DFT results

r²SCAN run on Ga8P3Sb5 (P3m1) finished: volume = 25.5 Å³ per atom
PBEsol run on ZnTeSe₄ (P2/c) finished: mean distance from the Te site to its 6 nearest neighbours = 2.944 Å